As measured, GeTe (R3m) has a highest zone-centre phonon of 122 cm⁻¹ (rhombohedral, A1 mode, Raman). At the GGA-PBEsol level, α-GeTe (remark: without LO-TO splitting) shows a top zone-centre optical mode of 127 1/cm.
At the PET-OMat-S (machine-learned potential) level, orthorhombic V2Ni in Fmmm (+2% equibiaxial strain in (010)) shows a volume per atom of 12.6 Å³/atom.